Calculated properties

crystal & symmetry & system & functional & remark & dissociative chemisorption energy of H$_2$ with fragments on neighbouring sites at the r²SCAN level [eV] \\
\hline
Ti3Zn3N & Fd-3m & (111) surface & r2SCAN meta-GGA & on the Zn side of (111), next to Ti and Zn & -1.47 \\